DFT results

## chalcopyrite BeSnAs2, (112) surface plane
r2SCAN+rVV10 results
surface energy: 1.0 J/m2

## tetragonal KPtIn6 (P4/mmm, no. 123), (112) surface plane
DFT-r2SCAN results
surface energy: 0.6 J/m2

## tetragonal Y3ZrO (P4/mmm, no. 123), (221) surface plane
r2SCAN+rVV10 results
surface energy: 1.4 J/m2

## La4Ge2Bi (I-42d), (110) surface
DFT-r2SCAN results
surface energy: 0.9 J/m2